formula  space group  system  theory  remark  result
Co<sub>5</sub>FeS<sub>8</sub>  F-43m, #216  -  r2SCAN  -  rms displacement along one axis at 298 K (Co) 0.066 Å; rms displacement along one axis at 298 K (Fe) 0.078 Å; rms displacement along one axis at 298 K (S) 0.071 Å
Mg4Rh7As6  Im-3m  -  r2SCAN  -  resistivity rise at 300 K 0.36 % per K; resistivity at 77 K 9.2 μΩ cm; resistivity of 8nm wire along best of three axes at 300 K 87 μΩ cm; current weighted mean free path at 300 K 4.9 nm; Drude lifetime at 300 K 12 fs; electronic thermal conductivity by Wiedemann Franz at 300 K 12 W/(m K)
Ti<sub>3</sub>W  Fm-3m, #225  -  r2SCAN  without LO-TO splitting  highest zone-center phonon 249 cm-1
Rb<sub>2</sub>Cd(SeO<sub>3</sub>)<sub>2</sub>  R-3m, #166  at 300 K  r2SCAN  -  frequency below which heat is carried (50%) 44 cm-1; frequency below which heat is carried (90%) 189 cm-1
monoclinic InSe  C2/m, #12  -  r2SCAN  -  Frohlich coupling (hole) 0.54; Frohlich coupling (electron) 0.49
Sc<sub>2</sub>In<sub>4</sub>O<sub>9</sub>  P-3c1, #165  -  HSE06  -  electronic permittivity 4.06; refractive index 2.02; birefringence 0.055; reflectance below the gap 0.113; electronic polarisability 22.5 Å³ per formula unit
SrCa2P2  P-3m1  at 600 K  r²SCAN+rVV10  -  lattice thermal conductivity (a) 2.4 W/(m K); lattice thermal conductivity (b) 2.4 W/(m K); lattice thermal conductivity (c) 2.0 W/(m K)
Y<sub>3</sub>Au<sub>3</sub>Sb<sub>4</sub>  I-43d, #220  -  r2SCAN  signs depend on the cell's orientation  electrons' part of the Pockels coefficient (r41) -1.14 pm/V
LaRhC<sub>2</sub>  P4<sub>1</sub>, #76  p-type conduction  HSE06 + spin-orbit coupling  -  Seebeck coefficient at 300 K (doping 1e+18 per cm³) 202 μV/K; Seebeck coefficient at 300 K (doping 1e+19 per cm³) 363 μV/K; Seebeck coefficient at 300 K (doping 1e+20 per cm³) 188 μV/K; Seebeck coefficient at 300 K (doping 1e+21 per cm³) 35 μV/K
CuCrP<sub>2</sub>S<sub>6</sub>  P2<sub>1</sub>/c, #14  at 600 K  r²SCAN+rVV10  -  frequency below which heat is carried (50%) 53 cm-1; frequency below which heat is carried (90%) 108 cm-1
ZnGa<sub>2</sub>O<sub>4</sub>  Imma, #74  -  r2SCAN  -  mean on site force constant (Zn) 180 N/m; mean on site force constant (Ga) 294 N/m; mean on site force constant (O) 226 N/m
Mg<sub>2</sub>SiO<sub>4</sub>  Cmc2<sub>1</sub>, #36  -  r2SCAN  -  mean phonon frequency (Mg) 338 cm-1; mean phonon frequency (Si) 481 cm-1; mean phonon frequency (O) 516 cm-1